At the r2SCAN meta-GGA level, an O atom (bonded to 2 In, 1 Ga and 1 Zn; 3.01 Å from the defect) at an O vacancy (charge 0; the missing O was bonded to 2 In and 1 Ga; nearest metals In at 1.7 Å, In at 2.1 Å, Ga at 2.4 Å, Ga at 3.1 Å and Ga at 3.4 Å) in amorphous InGaZnO4 (cooled at 270 K/ps) (remark: not checked against measurements; a learned potential made the glass; the structure isn't a minimum in HSE06; with the core hole its sign may differ) shows an initial-state O 1s binding-energy shift (relative to its element's mean in the defect-free film) of -0.22 eV and an initial-state O 1s binding-energy shift (relative to the same atom without the defect) of 0.10 eV.

At the DFT (PBEsol) level, the vacancy-mediated Si self-diffusion jump in VSi2 (space group P6_222) (2.56 Å jump with fractional vector 0.33, 0.65, 0) (remark: not checked against measurements) shows an energy barrier of 0.53 eV.

At the rev-vdW-DF2 level, a parallel bilayer of WS2 on MoS2 in AbA BcB stacking (sites lettered from the bottom, anions in capitals, strained to a common lattice, doped by two symmetric gates, carriers at 300 K, atoms held fixed, steps are vacuum above minus below, each extrapolated to the plane midway between the outermost atoms) (remark: the same calculation in r2SCAN+rVV10 missed its lab check) shows an electrostatic potential step with 3×10¹³ electrons per cm² of 148.0 mV.

According to transition-state theory on optB88-vdW//r2SCAN+rVV10, tricarbonyl(trimethylenemethane)ruthenium adsorbed on a full inhibitor layer of aniline (bound by aniline → C6H6N* + ½ H2; 1.9 per nm²), less one molecule per cell, on bare Ru(0001) (1.57 nm² cell, gas at 10 Pa) (remark: not checked against measurements; with estimated vibrations) has a log10 of the equilibrium fractional coverage by the intact molecule, ignoring reactions (250 °C) of 0.0.

According to r2SCAN meta-GGA, an O atom (of a hydroxyl; neighbours Zn at 1.89 Å (which has 4 O), Zn at 1.94 Å (4 O), In at 2.29 Å (6 O); H at 1.002 Å; 1.0 Å from the defect) at interstitial H (charge -1; as a hydroxyl; nearest metals Zn at 2.6 Å, Zn at 2.6 Å, Ga at 2.6 Å, Ga at 2.6 Å and In at 2.9 Å) in amorphous indium gallium zinc oxide with an atomic ratio of In:Ga:Zn = 1:1:2 (remark: not checked against measurements; a learned potential made the glass; metals trap two of the electrons, and in HSE06 such forms are almost never as stable as charge +1; includes a lasting rearrangement of the glass; without the cell's charged background, about 0.2 eV higher per unit of positive charge; with the core hole its sign may differ) has an initial-state O 1s binding-energy shift (relative to its element's mean in the defect-free film) of 0.63 eV and an initial-state O 1s binding-energy shift (relative to the same atom without the defect) of 0.17 eV.

At the r2SCAN+rVV10 level, a freestanding (111)-oriented cubic Fm-3m HfO2 thin film with a thickness of 5 cation layers (at +1.5% biaxial strain, bare, held to its symmetry) (remark: the same calculation in HSE06 missed its lab check; keeps its phase only while its symmetry is held; the k-mesh can miss a band edge) shows an ionisation energy (from the bulk band edge, mean of both faces) of 7.07 eV.

At the HSE06 ΔSCF on r2SCAN geometries level, S on N's site next to interstitial H in wurtzite GaN (space group P63mc) (charge 0, atom: N with 4 Ga at 1.91 to 1.97 Å, 2.4 Å from the defect) (remark: such values missed their lab check) shows a core-level N 1s binding-energy shift (relative to the perfect crystal) of -0.40 eV.

According to r2SCAN+rVV10, an S atom (in CH3O2S; bonded to 2 O and C, and to W of the surface) of reacted MeSO3H (split into CH3O2S (on W) and OH (on W)) on pristine W(110) (coverage 0.88 per nm²) (remark: other products may be lower) has a bond length S-O of 1.54 Å, a bond length S-C of 1.78 Å, a bond length S-W (to the surface) of 2.40 Å and a height above the adsorbate-free surface's top heavy atom of 2.1 Å.

According to scalar-relativistic PBE0, a pair of neutral Al and Sn atoms in vacuum (lowest electronic state found, relative to the separate atoms) (remark: not checked against measurements) has an interaction energy (0.6 Å apart) of 713.1 eV, an interaction energy (0.7 Å apart) of 443.4 eV, an interaction energy (0.8 Å apart) of 277.1 eV, an interaction energy (0.9 Å apart) of 171.3 eV, an interaction energy (1 Å apart) of 108.1 eV and an interaction energy (1.1 Å apart) of 69.99 eV.

According to r2SCAN meta-GGA, the beta-Sn [1-10](332) STGB (remark: not checked against measurements; r2SCAN puts another bulk phase lower) has a work of separation to the crystal's plain, relaxed faces of 0.92 J/m².

According to RPBE-D3//r2SCAN+rVV10, Br2 on H-terminated Si0.5Ge0.5(100)-(2×1), with one H per dimer atom (coverage 0.82 per nm², reacted: split into Br (on Ge) and Br (on Si), 1 Br-Br bond opened) (remark: not checked against measurements; one random arrangement of the alloy; other products may be lower) has a reactive adsorption energy from the gas (negative if exothermic) of -2.57 eV.

According to optB88-vdW//rev-vdW-DF2, the reaction Ni(acac)* → Ni(CH3C(O)CHC(CH2)O)* + H* on Si-terminated NiSi2(111) (acac: acetylacetonate) (remark: the same calculation in rev-vdW-DF2 missed its lab check; the barrier may be far too high, as the path may not begin at the reactant's lowest pose) has an activation barrier from the adsorbed reactant of 1.33 eV.